Ba₂MgZn₃Ga₄ intermetallic (P-4m2, No. 115) / r2SCAN+SOC / DOS near EF (about ±0.4 eV): 0.486 states/eV per atom
Ba₂CaAu intermetallic (R3m, No. 160), Rb_{Ba} defect (12-fold site), 25% Rb doping / PBEsol / DOS near EF (about ±0.4 eV): 0.934 states/eV per atom
TaPdNiTe₃ (tantalum palladium nickel telluride), 2D form / HSE03 / workfunction: 4.8 eV
CdZn4S3Se2 (I-4m2) / PBEsol (remark: doubtful) / mean clamped-ion dielectric constant: 6.769 / mean long-wavelength refractive index: 2.602